DFT results

H2S on the α-cristobalite SiO2(101) facet with 4.9 NH2 moieties per nm², 0.61 intact molecules per nm² / RPA@PBEsol//r²SCAN+rVV10 (remark: not checked against measurements; the surface is metastable, as it has a lower form) / E_slab+ads − E_slab − E_ads,free: -0.32 eV
aniline adsorbed on bare monoclinic HfO2(-111), coverage 0.76 per nm², intact / r²SCAN+rVV10 / net Bader charge of the adsorbate: 0.08 e / adsorbate-induced shift of the vacuum level: -0.69 eV
Pd2Be (I4/mmm), (101) top surface, current along [010], single crystal with fully diffuse surfaces / r²SCAN + a Boltzmann size-effect model (remark: not checked against measurements; its bulk resistivity comes from a calculation that missed its lab check) / film resistivity ρ at t = 5 nm, T = 295 K: 8.88 micro-ohm cm / film resistivity ρ at t = 10 nm, T = 295 K: 6.16 micro-ohm cm / film resistivity ρ at t = 20 nm, T = 295 K: 4.60 micro-ohm cm
Mo(N(CH3)2)4 → Mo(N(CH3)2)3 + N(CH3)2 (all species adsorbed, Mo3Si(110), Si termination) / harmonic transition-state theory on rev-vdW-DF2 (remark: this method missed its lab check on barriers; no saddle was found on the path) / log10 k_b (s⁻¹ per site, unit coverages) at 300 °C: -12.4 / log10 of the reactive uptake coefficient per gas-surface collision at T = 300 °C: 0.0
electron-impact dissociative attachment of SiH2ClI gas forming SiH2Cl and I⁻ / ωB97M-V//ωB97X-D3(BJ) (remark: not checked against measurements) / 0 K thermochemical limit for the reaction: 0.21 eV
(2×1)-reconstructed silicon (100) surface with one fluorine atom bonded to each dimer atom, one impact of a neutral 25 eV Ar atom, incident along the normal, aimed at a point 0.1 Å from the middle of the widest gap between the top atoms, on a line that passes 1.89 Å from Si 1.2 Å below the top and 0.15 Å from Si 2.5 Å below the top, slab at 0 K, at the moment of the greatest force on the projectile / r²SCAN (remark: not checked against measurements; one trajectory, not a mean) / potential energy U, with U = 0 for the slab at rest and the projectile infinitely far away: 13.94 eV
substrate-free Hf0.5Zr0.5O2 film 6 cation layers thick, cut parallel to the (001) plane of the tetragonal P42/nmc crystal, Miller indices referred to a 3.6 × 3.6 × 5.2 Å cell, alternating Hf and Zr planes, 2 O replaced by NH per 26 Å² cell on each surface / LDA on r²SCAN+rVV10 geometries (remark: not checked against measurements; it may have no barrier to the lower form; only metastable) / surface energy per unit area (mean of both faces, relative to the crystal and free NH3 and H2O at 0 K): 3.01 J m-2 / E_form referenced to monoclinic P21/c bulk and free molecular NH3 and H2O at 0 K: 887.3 meV per cation / substitution energy relative to the clean slab, per O replaced by NH, with NH3 as reactant and H2O as by-product (negative if exothermic): 1.045 eV
amorphous InGaZnO4 quenched at 3 K/ps, Ga atom (bonded to 4 O; 3.96 Å from the defect) at an O vacancy (charge 0; the missing O was bonded to 3 In and 1 Zn; nearest metals Zn at 1.7 Å, In at 1.8 Å, In at 2.6 Å, In at 3.1 Å and In at 3.3 Å) / LAK on r²SCAN geometries (remark: such values missed their lab check; a learned potential made the glass) / ⁷¹Ga quadrupolar coupling constant C_Q: -14.3 MHz
α-alumina (No. 167), Hf_Al center, charge 0, spin 1/2, about C3 symmetry, nucleus: O with 3 Al at 1.84 to 2.00 Å and 1 Hf at 2.17 Å, 2.17 Å from the atom with the most spin, mean of 3 alike / HSE / ¹⁷O HFC principal value A_ii (lowest in magnitude): -10.2 MHz / intermediate-magnitude principal value of the ¹⁷O hyperfine tensor: -10.5 MHz / oxygen-17 hyperfine interaction tensor eigenvalue farthest from zero: -18.0 MHz / core-polarization contribution to the ¹⁷O isotropic hyperfine coupling constant: 1.15 MHz
a-In–Ga–Zn–O with cation ratio In:Ga:Zn = 1:4:1, O atom (bonded to 1 In and 2 Ga; 3.95 Å from the defect) at interstitial H (charge +1; as a hydroxyl; nearest metals Ga at 2.5 Å, Ga at 2.5 Å, Ga at 2.7 Å, Ga at 2.7 Å and Ga at 2.8 Å) / r²SCAN (remark: such values missed their lab check; a learned potential made the glass) / ¹⁷O quadrupolar coupling constant C_Q: 5.41 MHz / quadrupolar asymmetry parameter η_Q: 0.30
a single Cu adatom on Co(0001) under 1.5% of biaxial compression / transition-state theory on r²SCAN+rVV10 with RPBE's prefactor (remark: not checked against measurements; only a scale, as the barrier is under 3 kT) / single-path hopping rate in the most favorable direction at 25 °C: 1.8e+11 s⁻¹ / single-path hopping rate in the most favorable direction at 100 °C: 2.8e+11 s⁻¹ / single-path hopping rate in the most favorable direction at 250 °C: 4.6e+11 s⁻¹ / single-path hopping rate in the most favorable direction at 400 °C: 6.1e+11 s⁻¹
decomposition of surface-bound RuHOF3 to surface-bound RuOF3 and hydrogen adatom on Ru(0001) / rev-vdW-DF2 (remark: this method puts whole depositions too far uphill) / surface reaction energy ΔE, each adsorbate in its own cell: -0.43 eV
clean (110) surface of molybdenum, tricarbonyl(cycloheptatriene)molybdenum adsorbed on a full inhibitor layer of ethanol (bound by EtOH → C2H5O* + ½ H2; 5.9 per nm²), 1.54 nm² surface unit cell / r²SCAN+rVV10 (remark: it binds more strongly between the inhibitors) / closest approach of the molecule's C to any inhibitor H atom: 2.63 Å / h(Mo) of the precursor above the uppermost heavy atom of the unperturbed layer: 3.4 Å / total Bader charge of the adsorbed molecule: -0.22 e
pristine copper (111) substrate, C atom (bonded to 3 H and C; one of 3 alike) of intact adsorbed tBuCOOH, coverage = 1.14/nm2 / r²SCAN ΔSCF on r²SCAN+rVV10 geometries (remark: not checked against measurements) / initial-state part of the C 1s shift (relative to C bonded to 3 H and C in gaseous tBuCOOH, after adding the adsorbate-free surface's work function): 0.90 eV
Ga-doped tetragonal (P42/nmc) ZrO2 with Ga on 6.25% of cation sites and compensating vacancies on 1.56% of O sites, in-plane cell vectors of the polar phase's (111) plane scaled by -3% biaxial strain, own orientation of lowest energy, one special quasi-random Zr30Ga2O63 cell / r²SCAN+rVV10 (remark: the tetragonal cell is distorted, and is tetragonal only on average) / density ρ: 6.043 g/cm³ / effective polar phonon frequency: 258 cm⁻¹
ZrN (Fm-3m), free-standing 1.72 nm thick (111) film, 13 atomic layers, both faces Zr-terminated / RPBE on rescaled r²SCAN geometries (remark: this method missed its lab check on elements' work functions) / workfunction ϕ: 4.11 eV
Gd-doped tetragonal (P42/nmc) ZrO2 with Gd on 6.25% of cation sites and compensating vacancies on 1.56% of O sites, in-plane cell vectors of the polar phase's (001) plane scaled by 0% biaxial strain, own orientation of lowest energy, one special quasi-random Zr30Gd2O63 cell / r²SCAN+rVV10 (remark: this method missed its lab check) / average low-frequency dielectric constant at constant strain: 47.0 / static ε_zz at fixed strain, z along the film normal and the fourfold axis normal to z: 61.3 / smallest principal static relative permittivity, strain-clamped: 20.3 / intermediate principal static dielectric constant at constant strain: 54.1 / highest principal static relative permittivity at constant strain: 66.5
Ru at the coincidence interface of Cu(111) with Si-terminated 3C-SiC(111), one solute atom per 0.72 nm², matched at 13:9 surface cells, rotated by 13.9°, SiC strained by -1.4% and -1.4% / r²SCAN (remark: not checked against measurements; an idealized interface, with no sites tried inside the SiC; the conductor would break within itself first; includes a transfer of charge that parted faces wouldn't have) / free-surface segregation energy of a solute from a substitutional site in bulk Cu to the SiC fracture surface (negative if bound): -0.99 eV
clean (110) surface of tungsten, reaction Ru(acac)2(CO)2 → C12H13O6Ru* + H* (by C-H scission; Ru(acac)2(CO)2 = bis(acetylacetonato)dicarbonylruthenium), 1.48 nm² surface unit cell / r²SCAN+rVV10 (remark: this method missed its lab check on barriers; a lower path may exist; crowded by its periodic images; the adsorbed molecule has a nearly broken bond) / E_TS − E_IS, with the adsorbed state as initial state (IS): 1.59 eV
pristine TiN(100), surface Ti atom (bonded to 5 N, and to C of the adsorbate; 0.1 Å below the adsorbate-free surface's top heavy atom) beside intact adsorbed GaMe3, coverage = 0.86/nm2 / PBEsol ΔSCF on r²SCAN+rVV10 geometries (remark: its lab check passed, but had no case like this; its calibration, in a metal, may not carry over) / BE(Ti 2p3/2) relative to the Fermi edge with single-line experimental calibration: 454.82 eV
Ni + Ag system (two neutral atoms in free space), ΔE = E_pair − ΣE_atom, lowest electronic state identified / scalar-relativistic Hartree-Fock (remark: not checked against measurements) / interaction energy ΔE_int at 0.3 Å: 8326.6 eV / interaction energy ΔE_int at 0.35 Å: 5598.6 eV / interaction energy ΔE_int at 0.4 Å: 3886.1 eV / interaction energy ΔE_int at 0.45 Å: 2796.4 eV / interaction energy ΔE_int at 0.5 Å: 2041.7 eV / interaction energy ΔE_int at 0.6 Å: 1065.0 eV
a-In–Ga–Zn–O with cation ratio In:Ga:Zn = 1:2:1, Ga atom (bonded to 4 O at 1.79 to 1.90 Å), pristine, quenched model 4 / LAK on r²SCAN geometries (remark: such values missed their lab check; a learned potential made the glass) / ⁷¹Ga quadrupolar coupling constant C_Q: -16.9 MHz
coherent epitaxial Zn film on Al(111) / r²SCAN+rVV10 / biaxial misfit strain relative to the film's own hcp (0001) plane (tensile positive): 8.7 % / film strain from lattice misfit, fcc (111) at the same volume per atom as the unstrained state (positive for tension): 3.7 %
B2 AgMg / r²SCAN + spin-orbit coupling (remark: not checked against measurements) / S_F, summed over both spins: 33.0 Å⁻² / average Fermi velocity: 14.0 ×10⁵ m/s / electronic density of states at the Fermi energy, N(E_F): 0.271 states/(eV atom)